{"formula": "monoclinic C17H16ClCuN3O2", "sg": "P21", "xc": "r²SCAN+rVV10", "shortest Cu–Cl bond length [Å]": 2.24}
{"formula": "tetragonal Co1 Fe1 Hf4", "sg": "I422", "xc": "r²SCAN", "shortest Hf–Co bond length [Å]": 2.68, "shortest Hf–Fe bond length [Å]": 2.68}
{"formula": "triclinic C20H20CuN10O8", "sg": "P-1", "xc": "r²SCAN+rVV10", "shortest O–H bond length [Å]": 1.00, "shortest N–H bond length [Å]": 1.03, "shortest C–H bond length [Å]": 1.07, "shortest C–N bond length [Å]": 1.16, "shortest O–N bond length [Å]": 1.24, "shortest C–O bond length [Å]": 1.35}
{"formula": "La2Au4GaGe3", "sg": "P-4m2", "xc": "r²SCAN", "shortest Au–Ge bond length [Å]": 2.51, "shortest Au–Ga bond length [Å]": 2.61, "shortest La–Ge bond length [Å]": 3.36}
{"formula": "monoclinic K3 Mn2 Pa1 Se6", "sg": "C2/m", "xc": "r²SCAN+rVV10", "shortest Mn–Se bond length [Å]": 2.76, "shortest Pa–Se bond length [Å]": 2.79, "shortest K–Se bond length [Å]": 3.22}
{"formula": "triclinic C16H14O5", "sg": "P-1", "xc": "r²SCAN+rVV10", "shortest H–O bond length [Å]": 0.99, "shortest C–H bond length [Å]": 1.08, "shortest C–O bond length [Å]": 1.23, "shortest C–C distance [Å]": 1.35}
{"formula": "cubic Ag1 Ba2 Ni1 Zn6", "sg": "Fm-3m", "xc": "r²SCAN", "shortest Ni–Zn bond length [Å]": 2.31, "shortest Ag–Zn bond length [Å]": 2.54, "shortest Ba–Zn bond length [Å]": 3.43}
{"formula": "monoclinic Ag1 S2", "sg": "Cc", "xc": "r²SCAN", "shortest S–S distance [Å]": 2.04, "shortest Ag–S bond length [Å]": 2.49}